With HISS, we obtain for MnHfF6 [R-3] an average volume per atom of 17.4 A^3/atom.
Calculations on tetragonal intermetallic SrCaCd [P4/nmm] with mBEEF yield an average volume per atom of 38.6 A^3/atom.
Calculations on Ta2TiCN2 [Ama2] with r²SCAN+rVV10 yield an average volume per atom of 11.2 A^3/atom.
With DFT (LDA), we obtain for orthorhombic NiSi2P3 [Imm2] an average volume per atom of 16.6 A^3/atom.